compound  space group  case  method  remark  result  measured
CaI$_{3}$Li  P2$_{1}$/m  -  r2SCAN+rVV10  -  E$_{form}$ -1.64 eV atom⁻¹  -
schreibersite (triiron phosphide)  -  -  r2SCAN+DMFT at 600 K with a fixed double counting, paramagnetic  -  DMFT-calculated electronic gap of the paramagnet 0.0 eV; max. local √⟨m_z²⟩ (DMFT) 2.11 μB; maximum single-axis long-lived local moment of the paramagnetic phase from DMFT 1.25 μB  -
CrB-type strontium monosilicide  -  -  derived from the RPA on the volume (on r2SCAN's orbitals)  -  density (RPA) 3.53 g/cm^3  density 3.49 g/cm³ (X-ray)
Cd2Sn2As3P  C2  (11-1) surface  r2SCAN+rVV10  -  surface energy per unit area 0.71 J m⁻²  -
sodium orthotellurate (Na$_{6}$TeO$_{6}$)  R-3  -  diffusion Monte Carlo on cohesion (with LDA's fixed nodes, against r2SCAN)  -  DMC correction to E$_{coh}$ -0.05 eV atom⁻¹  -
calcite-type iron borate  -  -  r2SCAN  -  net spin moment 0.00 μ_B/atom  -
HfVH4  P4/mmm  -  r2SCAN  -  V/N 7.7 Å³ per atom  -
CeCoSi$_{3}$  I4mm  -  PBEsol  -  calculated energy gap 0.00 eV  band gap 0 eV (BaNiSn3 type, a metal, no gap)
CrN$_{3}$Zn$_{2}$  Cmc2$_{1}$  -  r2SCAN  -  largest local moment 0.94 μB; μ_0M_s 0.17 T; Fermi-level spin polarization magnitude 100 %; ferromagnetic stabilization energy relative to the lowest competing magnetic order 17 meV per magnetic atom  -
Ba3(AsO4)2  R-3m  -  r2SCAN  -  shear modulus G 36 GPa; Young's modulus 94 GPa  -
Li3AuBi  R3m  -  r2SCAN  -  V/N 18.7 Å³ per atom  -
FeNi$_{2}$O$_{6}$Sb  R3  -  r2SCAN+U  -  E$_{form}$ -1.51 eV atom⁻¹  -
AgHf$_{5}$Sb$_{3}$  P6$_{3}$/mcm  non-spin-polarized  r2SCAN  -  crystallographic density D$_{x}$ 12.18 g/cm^3; cohesive energy of the solid 5.21 eV atom⁻¹; electronic DOS g(E$_{F}$) 0.425 per eV per atom  -
AsBrS$_{5}$  P1  -  HSE06  -  calculated E$_{g}$^dir 3.21 eV  -
LaAsSe3  Pna21  -  r2SCAN  -  V/N 27.0 Å³ per atom  -
AlCoNi$_{6}$  P4/mmm  -  r2SCAN  -  crystallographic density D$_{x}$ 8.42 g/cm^3; E$_{compound}$ − E$_{competing}$ phases 14 meV atom⁻¹; cohesive energy of the solid 4.73 eV atom⁻¹; electronic DOS g(E$_{F}$) 0.68 per eV per atom  -
NaCl-type lanthanum monoxide  -  -  r2SCAN  -  E$_{form}$ -3.06 eV atom⁻¹  -
ordered chalcopyrite zinc tin phosphide(213)  -  -  r2SCAN  may be polar  surface energy per unit area 0.98 J m⁻²  -
CaLa$_{3}$Pt$_{2}$  Pmc2$_{1}$  -  r2SCAN  -  net spin moment 0.00 μ_B/atom  -
Al$_{4}$FeMn$_{3}$(110)  I4/mmm  -  r2SCAN  -  surface energy per unit area 1.81 J m⁻²  -
NaAsF6  Fm-3m  (111) surface  r2SCAN  -  surface energy per unit area 0.21 J m⁻²  -
Mn$_{2}$PbRh  I-4m2  -  r2SCAN  -  crystallographic density D$_{x}$ 10.50 g/cm^3; E$_{compound}$ − E$_{competing}$ phases 180 meV atom⁻¹; cohesive energy of the solid 3.79 eV atom⁻¹; electronic DOS g(E$_{F}$) 0.40 per eV per atom  -
CuPd$_{2}$Ti$_{2}$  Cmcm  non-spin-polarized  r2SCAN  -  V/N 14.9 Å³ per atom  -
Ge$_{6}$Mn$_{6}$Sc  P6/mmm  -  r2SCAN  -  net spin moment 0.00 μ_B/atom  -